DFT results

reaction Ru(Me-amd)2(CO)2* → Ru(CH3NC(CH3)NCH2)(Me-amd)(CO)2* + H* on Al-terminated RuAl(100) precovered with 2.5 CH3 per nm², 1.61 nm² cell, Me-amd: N,N'-dimethylacetamidinate by r2SCAN+rVV10//rev-vdW-DF2 (remark: the same calculation in rev-vdW-DF2 missed its lab check on clean surfaces' barriers; the barrier may be far too high, as the path may not begin at the reactant's lowest pose; it binds differently on the clean surface) => transition-state energy relative to that on the clean surface, both referenced to the gas phase -0.62 eV
reaction Mo(CH2CHCH2)Cp(CO)2* → Mo(cyclo[CCHCHCHCH])(CH2CHCH2)(CO)2* + H* on Mo(321) precovered with 6.6 CO per nm², lateral cell area: 1.67 nm² by rev-vdW-DF2 (remark: this method missed its lab check on clean surfaces' barriers; the barrier may be far too high, as the path may not begin at the reactant's lowest pose; the barrier may be too low, as DFT didn't follow the whole path; the clean surface was searched harder than the layer) => transition-state energy relative to that on the clean surface, both referenced to the gas phase 2.60 eV
BH3(a) → BH2(a) + H(a) on Ru(0001) precovered with 1.3 hexafluoroacetylacetonato ligands/nm², 1.59 nm² cell, hfac: hexafluoroacetylacetonate by rev-vdW-DF2 (remark: this method missed its lab check on clean surfaces' barriers; the clean surface's cell may differ in width) => transition-state energy relative to that on the clean surface, both referenced to the gas phase -0.06 eV
the reaction Ir(hfac)(CO)2* → Ir(hfac)(CO)* + CO* on Ir(211) precovered with 2.2 B per nm², 1.82 nm² cell, hfac: hexafluoroacetylacetonate by optB88-vdW//rev-vdW-DF2 (remark: the same calculation in rev-vdW-DF2 missed its lab check on clean surfaces' barriers; it binds differently on the clean surface) => transition-state energy relative to that on the clean surface, both referenced to the gas phase 0.93 eV
formation of Al(CH3)2* and CH3* from Al(CH3)3* on the Al-terminated (110) face of Al3Ta precoated with aluminum at 17.2 at./nm², lateral cell area: 1.4 nm² by r2SCAN+rVV10//rev-vdW-DF2 (remark: the same calculation in rev-vdW-DF2 missed its lab check on clean surfaces' barriers; the surface itself rearranges; the clean surface was searched harder than the layer; it binds differently on the clean surface; the clean surface's value is doubtful) => transition-state energy relative to that on the clean surface, both referenced to the gas phase 0.60 eV
the reaction N2H4* → NH2NH* + H* on Rh(211) precovered with 1.7 (MeCp) per nm², 1.78 nm² cell by optB88-vdW//rev-vdW-DF2 (remark: the same calculation in rev-vdW-DF2 missed its lab check on clean surfaces' barriers; the layer has a lower arrangement that the search missed; the clean surface's cell may differ in width) => transition-state energy relative to that on the clean surface, both referenced to the gas phase 0.19 eV
reaction Co(iPr-amd)2* → Co(CH3CH(CH3)NC(CH3)NC(CH3)CH3)(iPr-amd)* + H* on Co/Si-terminated CoSi(100) precovered with 2.6 CH3 per nm², 1.56 nm² cell, iPr-amd: N,N'-diisopropylacetamidinate by optB88-vdW//rev-vdW-DF2 (remark: the same calculation in rev-vdW-DF2 missed its lab check on clean surfaces' barriers; the barrier may be far too high, as the path may not begin at the reactant's lowest pose; it binds differently on the clean surface) => transition-state energy relative to that on the clean surface, both referenced to the gas phase 1.02 eV